HSE06+BSE run on Lu2Ti2O7 (lutetium dititanate) in C2/m, no. 12, ε_[001] = +1.5%, uniaxial (remark: doubtful) finished: ground-state direct-exciton binding energy = 1.093 eV, excitation energy of the lowest-lying bright excitonic state = 4.552 eV, RI at 589 nm (incl. excitons) = 2.080